With HSE06, we obtain for O-site N with added H close to the a-Al2O3/a-In3GaZn2O8 interface (2.4 Å into the amorphous In3GaZn2O8 from interface 1) (remark: one site in one model; includes a wider rearrangement of the stack; its depth differs with its charge; the passivant doesn't stay bonded at the defect; not checked against measurements) a ΔE of the passivation reaction with H2 molecules as reference, E_F = midgap of a-In3GaZn2O8 (ΔE < 0 exothermic) of -0.82 eV.
With LAK on r²SCAN geometries, we obtain for an O atom (bonded to 3 Ga at 1.82 to 1.99 Å) in amorphous Ga-Zn oxide (Ga:Zn = 5:1) (defect-free, quenched sample 8) (remark: such values missed their lab check; a learned potential made the glass) a ¹⁷O QCC (C_Q) of 5.58 MHz.
Calculations on the Al(Hf)–C(O) pair in HfO4Zr (Pc, monoclinic) (polar orthorhombic phase, Hf and Zr in alternate (001) planes, charge 0, spin 1/2, on the O site with 2 Hf and 1 Zr at a mean 2.11 Å, about C1 symmetry, nucleus: Hf with 7 O at 2.09 to 2.28 Å, 3.11 Å from the atom with the most spin) with r²SCAN on HSE06 geometries (remark: the isotropic part lacks core polarization) yield an isotropic hyperfine coupling constant of ¹⁷⁷Hf of 23.6 MHz and a ¹⁷⁷Hf dipolar HFC A_dip (A∥ = A_iso + 2A_dip) of 1.03 MHz.
Calculations on an ordered monolayer of the alkyne C8H6 (R-C≡CH → RCC* + ½ H2, R = phenyl) on bare Co(0001) (4.76 molecules per nm², 2 per cell) with rev-vdW-DF2 (remark: this kind of calculation missed its lab check; such changes were mostly too negative) yield a ΔWF upon coating of -1.39 eV.
Calculations on N on O's site in amorphous In-Ga oxide (In:Ga = 1:5) (mean over 6 sites with 1 In + 2 Ga around the defect's anion, Fermi level at the conduction band minimum, against ½N2 and ½O2) with HSE06 (remark: a learned potential made the glass; not checked against measurements, and a related check on crystals missed; a single hole may be bound too weakly) yield a defect formation energy, q = 0 of 4.57 eV.
With r²SCAN+rVV10, we obtain for an adsorbed Co monomer on O-modified Ir(111) (¼ ML O) (remark: the adatom is metastable, as it's lower once it enters or rearranges the surface; functionals disagree on its spin; the added element's arrangement is assumed) a shortest distance to an O atom at the most stable adsorption site of 1.72 angstrom, an adsorption height at the most stable site, measured from the clean surface's topmost atom of 0.62 angstrom, a Bader charge at the most stable site of 0.78 e and a magnitude of the Hirshfeld atomic spin population N↑ − N↓ of the adatom at the minimum-energy site of 2.05 Bohr magnetons.
With HSE06, we obtain for the Al(Si)–Hf(Si) pair in alpha-quartz O2Si (P3221, trigonal) (charge 0, spin 1/2, about C1 symmetry, nucleus: O with 1 Al at 1.79 Å and 1 Hf at 2.01 Å, with the most spin) (remark: HSE06, which gave the structure, may spread the hole too far) a local p-channel spin population (PAW-sphere projection) of 0.542 electrons.
With r²SCAN molecular dynamics, we obtain for one impact of a neutral 35 eV Ar atom on Mo(110) covered by a half-monolayer O adlayer in threefold hollows, (2×1) periodicity (incident along the normal, aimed at a point 0.1 Å from the highest Mo atom, on a line that passes 1.77 Å from O 1.1 Å above the top and 1.78 Å from O 1.1 Å above the top, slab at 0 K, depths below the host's highest atom, negative above it) (remark: one trajectory, not a mean) an instantaneous slab kinetic energy (t = 128.8 fs) of 5.55 eV and an instantaneous slab kinetic energy (t = 380.8 fs) of 6.02 eV.
With HSE06, we obtain for the Mg(Ga)–Ga(i) pair in monoclinic Ga2O3 (charge +1, spin 1/2, on the Ga site with 6 O at a mean 2.00 Å, about C1 symmetry, nucleus: O with 4 Ga at 1.91 to 2.19 Å, 2.92 Å from the atom with the most spin) (remark: this charge is never the stable one) a local p-channel spin population (PAW-sphere projection) of 0.046 electrons.
With RPBE ΔSCF on r²SCAN+rVV10 geometries, we obtain for an O atom (bonded to 3 Al of the surface) of the adsorbed product of the step OMe* → O* + CH3* (earlier: OMe is adsorbed alone) on bare Al(111) (coverage 0.91 per nm²) (remark: its lab check passed, but had no case like this; the product may have lower forms) an O 1s core-level binding energy relative to E_F (calibrated against one experimental peak) of 530.87 eV.
Calculations on the Zr(C) defect in CN4Si2 (Aea2, orthorhombic) with DD-RSH-CAM (remark: less sure for a partly filled d or f shell; the carriers may be the host's own; a charge may not be stable) yield an ε(+2/+1) − E_v of 1.37 eV and an E_c − ε(+2/+1) of 6.09 eV.
Calculations on Al-site vanadium in Al7InN8 (Cm, monoclinic) (an ordered alloy, on the 4b site with 4 N neighbours at a mean 1.90 Å) with DD-RSH-CAM yield a nearest-neighbour distance d_NN of V (neighbour: N), charge -1 of 2.09 angstrom and an off-center distance of the V dopant, charge state -1 of 0.07 angstrom.
With r²SCAN + transition-state theory, we obtain for interstitial hydrogen in amorphous indium gallium zinc oxide (In:Ga:Zn = 1:3:6) (154-atom sample no. 1) (remark: a learned potential made the glass; not checked against measurements) a ratio of proton to deuteron diffusivity at 100 °C of 2.9, a ratio of proton to deuteron diffusivity at 200 °C of 2.4, a ratio of proton to deuteron diffusivity at 300 °C of 2.1 and a ratio of proton to deuteron diffusivity at 400 °C of 1.8.
With DD-r²SCAN, we obtain for a vacancy of Ti in anatase TiO2 (I41/amd) (net spin 2 μB at charge 0 and 1 μB at charge -1, in a metastable form at charge 0) (remark: one charge is never the lowest (negative U); one vibration describes it poorly; from an extrapolated curve; such barriers missed their lab check, and real ones can be far lower) an E_b (Marcus), electron capture, q = 0 of 0.12 eV.
Calculations on a free-standing 1.62 nm thick (10-10) film of NbSi2 (P6222) (23 atomic layers, both faces Si-terminated and cut 0.66 Å above the next Si layer, 300 K, current along [0001]) with PBEsol + non-self-consistent spin-orbit coupling on rescaled r²SCAN geometries (remark: not checked against measurements) yield a Sharvin conductance per unit width with E_F shifted by -0.2 eV of 4.68 G₀/nm, a Sharvin conductance per unit width with E_F shifted by -0.1 eV of 4.56 G₀/nm, a Sharvin conductance per unit width with E_F shifted by +0.1 eV of 5.13 G₀/nm and a Sharvin conductance per unit width with E_F shifted by +0.2 eV of 4.43 G₀/nm.
With RPBE on r²SCAN geometries, we obtain for Mo solute in N3Nb4 (I4/mmm, tetragonal) (rich limits set by the pure elements or spontaneous vacancies, ignoring other compounds) (remark: not checked against measurements; this route is in doubt) an activation energy for interstitial diffusion at equilibrium under Nb-rich conditions, referenced to the most stable site of 8.42 eV and an activation energy for interstitial diffusion at equilibrium under N-rich conditions, referenced to the most stable site of 9.79 eV.
Calculations on Al3Ta (I4/mmm, tetragonal) (D022 structure, under a constant hydrostatic pressure of 4 GPa, in tension along [001], other stresses relaxed, stress and strain counted from the hydrostatic state) with r2SCAN yield an enthalpy change ΔH at a tensile strain of 1% of 1.4 meV atom⁻¹, an enthalpy change ΔH at a tensile strain of 2.5% of 8.7 meV atom⁻¹, an enthalpy change ΔH at a tensile strain of 5% of 33.8 meV atom⁻¹, an enthalpy change ΔH at a tensile strain of 7.5% of 73.1 meV atom⁻¹, an enthalpy change ΔH at a tensile strain of 10% of 124.9 meV atom⁻¹ and an enthalpy change ΔH at a tensile strain of 12.5% of 187.1 meV atom⁻¹.
Calculations on a near-interfacial H_i defect in the a-SiO2/single-layer MoS2 heterostructure (5.1 Å into the amorphous SiO2 from interface 2, bonded to 1 O at charge +1, bonded to 1 Si at charge -1) with TASK (remark: one site in one model; shallow levels aren't counted; its depth differs with its charge) yield a stable defect charge at E_F = E_V of 1L-MoS2 of 1 e and an energetically favored charge state for a Fermi energy at the bottom of the conduction band of single-layer MoS2 of -1 e.
Calculations on the reaction HF(g) → HF(surface, split or whole) on restructured bare (001) surface of monoclinic ZrO2 following uptake of 8.4 HF per nm² (1.07 nm² cell) with HSE06//r²SCAN+rVV10 (remark: not checked against measurements; a rebuilt layer, which a real surface needn't reach) yield an average reaction energy from zero to this coverage of -1.59 eV and an average ΔE of reaction over the coverage range from 5.6 per nm² to the present coverage of -1.14 eV.
With rev-vdW-DF2//r²SCAN+rVV10, we obtain for the ligand transfer F* + TiCl4 → Cl* + TiFCl3, which hands Cl to a top Sn atom (originally bonded to 5 O and 1 F) on fluorine-terminated rutile SnO2(110) at 9.3 F nm⁻² (1.29 nm² cell) (remark: not checked against measurements; sensitive to the slab's thickness) an energy of adsorption before the reaction step (negative if bound) of -0.31 eV, an energy change of reaction, separated reactants to products after desorption of -0.46 eV, a final-state energy before desorption, relative to the separated reactants of -0.75 eV and a reaction energy of the product desorption step of 0.29 eV.
Calculations on indium on the aluminum site near the interface of a-Al2O3 on a-InGaZn4O7 (0.3 Å into the amorphous Al2O3 from interface 2, at a site bonded to 4 O) with HSE06 (remark: one site in one model) yield a total spin moment in charge state 0 of 0.00 Bohr magnetons, a nearest-neighbour distance of the In atom (In–O), q = 0 of 2.015 angstrom and a q_IAO(In), charge state 0 of 1.20 e.
With r2SCAN, we obtain for a Ga atom (bonded to 4 O; 2.74 Å from the defect) at an O vacancy (charge +2; the missing O was bonded to 2 Ga; nearest metals Ga at 1.6 Å, Ga at 2.7 Å, Zn at 2.8 Å, Ga at 3.1 Å and In at 3.5 Å) in amorphous mixed oxide of indium, gallium and zinc in the atomic proportions 1:3:2 (remark: not checked against measurements; a learned potential made the glass; includes a lasting rearrangement of the glass; without the cell's charged background, about 0.2 eV higher per unit of positive charge; with the core hole its sign may differ) a Ga 1s binding energy shift without final-state effects, relative to the Ga average in the defect-free film of 0.18 eV and an initial-state Ga 1s core-level shift (CLS) from the same atom's binding energy in the pristine structure of 0.24 eV.
Calculations on the C(N)–V(N) pair in BN (F-43m, cubic) (charge +1, spin 1/2, about Cs symmetry, nucleus: B with 4 N at 1.55 to 1.60 Å, 2.41 Å from the atom with the most spin, mean of 2 alike) with DD-PBE0 on HSE06 geometries yield a ¹¹B isotropic HFCC of 5.41 MHz, a ¹¹B anisotropic hyperfine constant b (A∥ = a + 2b) of 0.85 MHz, a ¹¹B quadrupolar coupling constant C_Q of 0.63 MHz and a site spin magnetisation (Voronoi-cell integration) of 0.007 electrons.
With G0W0@ωB97X-D3(BJ)//ωB97X-D3(BJ), we obtain for gaseous TaI3 (name: tantalum triiodide) (remark: not checked against measurements; a ground state's spin is unsure) an E_B of occupied level 1 (numbered from the HOMO, degenerate levels grouped) of 7.1 eV, an E_B of occupied level 2 (numbered from the HOMO, degenerate levels grouped) of 8.3 eV, an E_B of occupied level 3 (numbered from the HOMO, degenerate levels grouped) of 9.8 eV, an E_B of occupied level 4 (numbered from the HOMO, degenerate levels grouped) of 10.2 eV, an E_B of occupied level 5 (numbered from the HOMO, degenerate levels grouped) of 10.5 eV and an E_B of occupied level 6 (numbered from the HOMO, degenerate levels grouped) of 10.6 eV.